Computed values

formula, symmetry, method, self-trapping energy E_ST for electrons [eV], self-trapped electron level depth [eV], electron self-trapping energy at a metal or metalloid site [eV]
BeV2O6, "C2, #5", r2SCAN, 0.22, 0.81, 0.22